dimerized Si(100)-(2×1) with one terminal Si-Cl bond per dimer atom, etch step (*O)(*Si)(*SiCl)SiCl + HCl(g) → (*Si)(*SiCl)SiCl2···*OH (HCl adding across the Si-O back bond; O inserted in one of its back bonds), simulation box with 1.18 nm² in-plane area; transition-state theory on HSE06-D3(BJ)//r²SCAN+rVV10 with a CCSD(T) cluster correction (remark: r2SCAN+rVV10 missed its lab check on barriers); log₁₀[r(1 Torr, 25 °C)/s⁻¹] for reaction from the gas phase (r per free site) -21.4; log₁₀[r(1 Torr, 250 °C)/s⁻¹] for reaction from the gas phase (r per free site) -11.2; log₁₀[r(1 Torr, 600 °C)/s⁻¹] for reaction from the gas phase (r per free site) -5.6; log10 k (k in s⁻¹, reaction from the adsorbed state, 25 °C) -14.9
SiO2(101) (α-cristobalite) with 4.9 F nm⁻², etch step (*O)SiF3 + CH3F(g) → *OCH3 + SiF4(g) (CH3F breaking the last Si-O back bond; once the site has reacted with 2 HF), periodic surface cell, 1.63 nm² in area; transition-state theory on HSE06-D3(BJ)//r²SCAN+rVV10 (remark: r2SCAN+rVV10 missed its lab check on barriers); log10 of the rate of passing over the activation barrier in s⁻¹ per available site, gas reactant at 1 Torr, 25 °C -44.9; log10 of the rate of passing over the activation barrier in s⁻¹ per available site, gas reactant at 1 Torr, 250 °C -25.1; log10 of the rate of passing over the activation barrier in s⁻¹ per available site, gas reactant at 1 Torr, 600 °C -14.3; log10 of the surface reaction rate constant in s⁻¹ at 25 °C, from the adsorbed state -39.6; log10 of the surface reaction rate constant in s⁻¹ at 250 °C, from the adsorbed state -17.7; log10 of the surface reaction rate constant in s⁻¹ at 600 °C, from the adsorbed state -6.0
Si0.5Ge0.5(100) surface with OH on the Si atom and H on the Ge atom of every dimer, on alternating sides of the dimer row, etch step (*Ge)(*GeH)(*Si)Si(OH) + HBr(g) → (*Ge)(*GeH)SiBr(OH) + *SiH (HBr breaking the Si-Si back bond), target Si bound before the step to O at 1.66 Å, another Si at 2.36 Å and two Ge neighbours at 2.40 and 2.47 Å, 2.36 Å bond severed, in-plane cell area 1.22 nm²; transition-state theory on RPBE//r²SCAN+rVV10 (remark: r2SCAN+rVV10 missed its lab check on barriers; a lower path may exist; one random arrangement of the alloy; other bonds change too); log₁₀[r(1 Torr, 25 °C)/s⁻¹] for reaction from the gas phase (r per free site) -18.6; log₁₀[r(1 Torr, 250 °C)/s⁻¹] for reaction from the gas phase (r per free site) -9.6; log₁₀[r(1 Torr, 600 °C)/s⁻¹] for reaction from the gas phase (r per free site) -4.7